DFT results

compound & case & theory & remark & effective correlation energy U [eV] \\
\hline
single N-for-O substitution in amorphous-phase InGaZnO$_{4}$ & at an O site originally bonded to In at 2.06 Å, Zn at 2.16 Å, In at 2.21 Å, In at 2.24 Å & r2SCAN & a learned potential made the glass; not checked against measurements, and a related check on crystals missed; a single hole may be bound too weakly; one site in one model; includes a lasting rearrangement of the glass; the holes would rather be in the valence band & 0.74 \\